DFT results

formula & symmetry & case & theory & remark & result \\
\hline
tetragonal Al1 Rh8 & I4/mmm & - & r2SCAN & - & N(E) within ~0.2 eV of E$_{F}$ 1.431 states/eV per atom \\
monoclinic As1 Pd3 Se1 & C2/m & (100) surface plane, 15.3 Å thick & HSEsol & - & N(E) within ~0.2 eV of E$_{F}$ 0.371 states/eV per atom \\
monoclinic Rh1 Sn1 Y2 & P2$_{1}$/m & (100) surface plane, 11.6 Å thick & TASK & - & N(E) within ~0.2 eV of E$_{F}$ 0.562 states/eV per atom \\
Sc2Zr2N3 & - & (001) film, about 11 Å thick (on the ordered crystal's own axes), with Ti for the outermost Zr & PBEsol & - & N(E) within ~0.2 eV of E$_{F}$ 0.444 states/eV per atom; spin polarisation near the Fermi level 13.07 %; largest on-site spin moment 0.417 μ_B \\
Ir4Al & - & (100) film, about 9 Å thick ({310} on the underlying cubic axes), with Co for the outermost Ir & HSE06 & - & N(E) within ~0.2 eV of E$_{F}$ 0.438 states/eV per atom; spin polarisation near the Fermi level -0.38 %; largest on-site spin moment 2.244 μ_B \\
orthorhombic Au1 Ta5 & Cmmm & (100) surface plane, 3.4 Å thick & r2SCAN & doubtful & N(E) within ~0.2 eV of E$_{F}$ 1.080 states/eV per atom \\
tetragonal Au1 Pd1 Sn1 & I4mm & - & r²SCAN+SOC & - & N(E) within ~0.2 eV of E$_{F}$ 0.358 states/eV per atom; avg. Fermi velocity v$_{F}$ 9.248 10⁵ m/s \\
cubic Ca2 Rh1 & Fm$\bar{3}$m & - & MS0 & - & N(E) within ~0.2 eV of E$_{F}$ 0.776 states/eV per atom; avg. Fermi velocity v$_{F}$ 4.040 10⁵ m/s \\
orthorhombic Ag7 Al3 & Pmm2 & (110) surface plane, 7.1 Å thick & HSE06 & doubtful & N(E) within ~0.2 eV of E$_{F}$ 0.366 states/eV per atom \\
InSb2Se & R3m & sheet, 2 layers & r2SCAN & - & N(E) within ~0.2 eV of E$_{F}$ 0.358 states/eV per atom \\
rhombohedral Po & R$\bar{3}$m & (11$\bar{2}$0) surface plane, 11.9 Å thick & HSE06 & doubtful & N(E) within ~0.2 eV of E$_{F}$ 0.463 states/eV per atom \\
cubic Co1 Ga1 Ge1 Ru1 & F$\bar{4}$3m & (110) surface plane, 6.2 Å thick & AM05 & - & N(E) within ~0.2 eV of E$_{F}$ 0.855 states/eV per atom \\
tetragonal Hf1 Mo1 Nb2 & P4/mmm & (110) surface plane, 6.8 Å thick & r2SCAN & - & N(E) within ~0.2 eV of E$_{F}$ 1.087 states/eV per atom \\
Zr2CoNi & P21/m & (100) surface, 9.8 Å film & HSE12 & - & N(E) within ~0.2 eV of E$_{F}$ 0.580 states/eV per atom \\
Ta3 W1 & - & film with its surfaces parallel to the (110) planes, thickness of about 9 Å, with substitution of the outermost W by Mo & HSE06 & - & N(E) within ~0.2 eV of E$_{F}$ 0.733 states/eV per atom \\
orthorhombic Ca1 Rh1 Sn2 & Cmcm & (001) surface plane, 7.5 Å thick & r2SCAN & doubtful & N(E) within ~0.2 eV of E$_{F}$ 0.476 states/eV per atom \\